First-principles data

Formula	Symmetry	Theory	Remark	Energy of mixing from GaAlSSe2 and GaAlSTe2 in the Cc structure [meV/atom]
Ga2Al2S2Te3Se	P1	LDA	doubtful: it includes the strain energy of another functional's geometry	10.04